Computed values

At the GGA-PBE level, Au₄N₃Br₃ [C2, #5] shows an avg. distance from Br to its 2 NNs of 2.606 angstrom.